Formula  Space group  experimental value  Method  Result
NaAuO2  Cmcm  -  r2SCAN meta-GGA  mean Bader basin volume (Na) 8.7 Å³; mean Bader basin volume (Au) 18.9 Å³; mean Bader basin volume (O) 15.5 Å³
MnCrF5  C2/c  MnCrF5 (orthorhombic): density 3.73 g/cm³ (X-ray density)  r2SCAN+U  energy above hull 15 meV/atom; density 3.71 g/cm³
Sr3Mg2Au4Ga2  P-3m1  -  r2SCAN meta-GGA  plasma frequency 4.37 eV; rms Fermi velocity 5.77 ×10⁵ m/s; resistivity times mean free path 16.9 ×10⁻¹⁶ Ω m²; lowest plasma frequency 3.54 eV; highest plasma frequency 4.73 eV; resistivity times mean free path along best axis 15.0 ×10⁻¹⁶ Ω m²
alluaudite-type NaCo3H2As3O12  -  -  r2SCAN+U  electrons per atom (filled shells, Co 3d) 7.2; band centre from the valence band top (filled shells, Co 3d) -2.41 eV; electrons per atom (filled shells, H 1s) 0.4; band centre from the valence band top (filled shells, H 1s) -7.91 eV; electrons per atom (filled shells, As 4s) 0.5; band centre from the valence band top (filled shells, As 4s) -9.58 eV